formula, space group, system, functional, remark, result
(10-10)-oriented hexagonal ScZrIn surface, #194, 8.6 Å slab, PET-OMat-S (machine-learned potential), -, surface energy 1.3 J/m²
wolframite InTaO4, P2/c, "Cu substituting for Ta, 1 in 4", DFT-PBEsol, -, substitution energy 12.1 eV
(110)-oriented tetragonal VNi2Zn surface, #123, 7.2 Å slab, DFT (r2SCAN), -, work function 4.6 eV
(110)-oriented tetragonal HfZrAg surface, #107, 6.8 Å slab, r2SCAN+SOC, -, work function 3.8 eV
orthorhombic Ba2MgAg3Sn4, #21, -, HSE12, -, density of states within about 0.4 eV of the Fermi level 0.339 states/eV per atom
rhombohedral Lu2PbCl2, #166, -, rVV10, -, density of states within about 0.2 eV of the Fermi level 0.237 states/eV per atom; shear modulus (Hill average) 13.66 GPa; Young's modulus (Hill average) 35.14 GPa; elastic constant C11 54.14 GPa; elastic constant C12 20.88 GPa; elastic constant C13 17.45 GPa
cubic CaCu6O8, #225, "point defect Fe_Cu, 1 out of 24", DFT (r2SCAN), -, spin polarisation near the Fermi level 9.50 %; net spin moment of the cell 3.082 μB; largest spin moment on one atom 2.509 μB
(100)-oriented tetragonal YPd2Zn4 surface, #136, 7.3 Å slab, hybrid DFT (HSE06), -, work function 4.0 eV
Cs4KAu5, P4/mmm, "(110) surface, 11.7 Å film", DFT (r2SCAN), -, ionization potential 3.4 eV
YNbSi, I4/mmm, "(100) surface, 7.9 Å film", hybrid DFT (HSE06), -, calculated band gap 0.0 eV
SrNiCu2, R-3m, "(10-10) surface, 3.6 Å film", DFT-PBEsol, -, work function 4.1 eV
TaNbMoRh, F-43m, "Au substituting for Rh, 1 in 8", hybrid DFT (HSE06), doubtful: it includes the strain energy of another functional's geometry, substitution energy 1.6 eV